Simulation summary

With TASK, we obtain for antiperovskite tetracobalt nitride (+3% biaxial strain in the (111) plane, other dimensions held) a net spin moment of 1.44 Bohr magnetons per atom.

Calculations on monoclinic Rb3CsBr8 in Cm, no. 8 with DFT (PBEsol) yield a bulk modulus B_0 of 10 GPa.

Calculations on trigonal Zn2CdSe3 in P3m1, no. 156 (at 1.5 GPa) with GW (G0W0 from r2SCAN) yield a calculated minimum vertical band gap of 2.039 eV.

With hybrid DFT (HSE06), we obtain for cubic AuSr2P in Fm-3m, no. 225 a calculated band-gap energy of 0.92 eV.

Calculations on MgGeP2 in I-42d with SevenNet-0+D3(BJ) (machine-learned potential) yield an average volume per atom of 21.8 A^3/atom.

Calculations on tetragonal Al2GaBN4 in I-4, no. 82 (-2% biaxial strain in the (001) plane) with DD-RSH-CAM yield a calculated minimum vertical band gap of 5.150 eV.

With DFT-LDA, we obtain for trigonal In6As5Sb in P3m1, no. 156 (remark: doubtful: it includes the strain energy of another functional's geometry) an E_form of -0.16 eV per atom.

With PET-MAD-S 1.6 (machine-learned potential), we obtain for orthorhombic PbAu2BaTe4 in I222, no. 23 (on the lattice of BaAu2GeTe4) (remark: doubtful: it relaxed to a cell whose proportions differ from the given one's by over 8%) a lowest zone-centre optic mode frequency (negative when imaginary) of 13.25 1/cm.

Calculations on Pt3CuAl2 in P3m1 with PET-OMat-S (machine-learned potential) (remark: without LO-TO splitting) yield a maximum zone-center phonon frequency (no LO-TO splitting) of 386 1/cm.

With BEEF-vdW, we obtain for MoSi2-type PdZr2 an E_form of -0.47 eV per atom.

With DFT (r2SCAN), we obtain for CuRh2Al4 in Cmmm an average volume per atom of 14.5 A^3/atom.

With DFT (r2SCAN), we obtain for tetragonal SnAlZn2Ba in I4mm, no. 107 a unit-cell parameter a of 4.634 angstrom, a cell parameter along the c axis of 11.23 angstrom, a mass density of 5.698 g cm⁻³ and an average nearest-neighbor distance of 2.845 angstrom.

Calculations on tetragonal TaCaGe in P4/nmm, no. 129 with DFT (PBEsol) yield an average DOS within approximately ±0.2 eV of the Fermi level of 0.489 states/eV per atom, a Drude ħω_p (rms average over x, y and z) of 3.350 eV, a free-carrier plasma energy in the ab plane of 4.029 eV, a Drude ħω_p (c-axis component) of 1.091 eV, a ρ_0λ averaged over transport directions of 22.07 10⁻¹⁶ Ω m² and a ρ_0λ within the basal plane of 16.21 10⁻¹⁶ Ω m².

Calculations on tetragonal Al3P2As in I-4m2, no. 119 with GFN1-xTB (tight binding) yield a lowest zone-centre optic mode frequency (negative when imaginary) of 81.66 1/cm.

Calculations on tetragonal Cu8Ag in I4/mmm, no. 139 (+1.6% biaxial strain in the (001) plane) with EAM (force field) yield a lowest zone-centre optic mode frequency (negative when imaginary) of 59.43 1/cm.

Calculations on orthorhombic Co2MoB4 in Immm, no. 71 with hybrid DFT (HSE06) yield a calculated band-gap energy of 0.00 eV.

Calculations on Cr2Mn3Al in P4/mmm (+1.5% biaxial strain in the (001) plane) with MS-B86bl yield a calculated band-gap energy of 0.00 eV.

Calculations on tetragonal Zn3Mg2Te5 in I-4m2, no. 119 with r2SCAN+D4 yield an average high-frequency dielectric constant of 6.545, a n_∞ (orientational average) of 2.558 and a birefringence (n_e − n_o) of -0.037.

With PET-OMat-S (machine-learned potential), we obtain for trigonal Zn2Cd3MgSe6 in P3m1, no. 156 a lowest zone-centre optic mode frequency (negative when imaginary) of 24.18 1/cm.

Calculations on LiLa2RuO6 in C2/m with DFT (PBEsol) (remark: not the ground state) yield a bulk modulus B_0 of 116 GPa.

Calculations on monoclinic HfMg2Ge3O10 in Cm, no. 8 with DFT (r2SCAN) yield a static dielectric constant of 11.9.

Calculations on trigonal Pb7Ge9 in P3m1, no. 156 with hybrid DFT (HSE06) yield an E_form of 0.29 eV per atom.

With PET-MAD-S 1.6 (machine-learned potential), we obtain for Mg2Cd3SSe4 in R3m (-0.75% biaxial strain in the (0001) plane) an average volume per atom of 26.8 A^3/atom.

With BEEF-vdW, we obtain for Ba3SrTaNbO9 in P3m1 (remark: doubtful: the cell and its end members may not have kept one structure) a ΔE_mix vs. P-3m1 Ba3SrTa2O9 and P-3m1 Ba3SrNb2O9 of -0.324 meV atom⁻¹.